DFT results

- Cs4RhCuC4 (P-3m1), +4.5% biaxial strain in the (11-20) plane: DFT (PBEsol) out-of-plane strain ε$_{⊥}$ for the (11$\bar{2}$0) orientation -3.188 %
- GeNi2O4 (Fd-3m): DFT (PBEsol) (remark: doubtful) ⟨d⟩ from the Ge site to its 4 NNs 1.810 angstrom
- monoclinic ordered TiS$_{0.75}$Se$_{0.75}$Te$_{0.5}$ (No. 6): PBE+D3(BJ) ⟨d⟩ from the Ti site to its 6 NNs 2.568 angstrom
- orthorhombic ordered Mg$_{0.25}$Cd$_{0.25}$Zn$_{0.5}$O (No. 38): DFT (PBEsol) distance from Mg to its farthest first-shell neighbor 2.020 angstrom